optB88-vdW//rev-vdW-DF2 gives cyclo[C(CHC)CCCHCH] adsorbed on the Ru(10-15) surface bearing 8.9 O per nm² (supercell area of 1.35 nm²) (remark: the same calculation in rev-vdW-DF2 missed its lab check on clean surfaces; the layer rearranges into a higher form than its reference, and a lower one may exist; the search may have missed a lower arrangement of the layer) an energy of formation from CH4(g) and H2(g) of 8.62 eV and a change in adsorbate binding energy from the clean surface (positive = weakened, negative = strengthened) of 1.77 eV.